First-principles data

At the r²SCAN+rVV10 level, Ir(001) in contact with baddeleyite-type HfO2(111) shows an equilibrium interface separation deq of 1.77 angstrom. According to r²SCAN+rVV10, NiAl(110) in contact with diamond-type C(001) has an equilibrium interface separation deq of 1.79 angstrom. According to r²SCAN+rVV10, Zn(0001) on SiC(11−20) (4H structure) has an equilibrium interface separation deq of 2.20 angstrom. At the r²SCAN+rVV10 level, Na(110) in contact with Bi2O3(010) (remark: the interface didn't stay intact) shows an equilibrium interface separation deq of -1.63 angstrom. According to r²SCAN+rVV10, Fe(110) in contact with YTaO4(010) has an equilibrium interface separation deq of 1.73 angstrom. According to r²SCAN+rVV10, Rh(111) on SrMoO4(001) (scheelite structure) has an equilibrium interface separation deq of 2.02 angstrom. At the r²SCAN+rVV10 level, Os(0001) in contact with Sc2Si2O7(111) shows an equilibrium interface separation deq of 1.88 angstrom. At the r²SCAN+rVV10 level, Ag(111) in contact with Mg-terminated KMgF3(001) shows an equilibrium interface separation deq of 2.92 angstrom. According to r²SCAN+rVV10, Ni(001) in contact with HfSi2(111) has an equilibrium interface separation deq of 1.32 angstrom. At the r²SCAN+rVV10 level, Pd(111) on WSi2(110) (molybdenum disilicide structure) shows an equilibrium interface separation deq of 2.05 angstrom. At the r²SCAN+rVV10 level, CuPd(110) on Al-ended Ti2AlC(0001) (211 MAX structure) shows an equilibrium interface separation deq of 1.83 angstrom. According to r²SCAN+rVV10, Au(111) in contact with anatase-type TiO2(001) has an equilibrium interface separation deq of 2.42 angstrom.